compound & symmetry & theory & result \\
\hline
YTeBr & Pnma, orthorhombic & r²SCAN+rVV10 & bulk modulus B 41 GPa \\
KSc32As28Te8 & P-6m2 & r²SCAN+rVV10 & ΔEf -1.5 eV/atom \\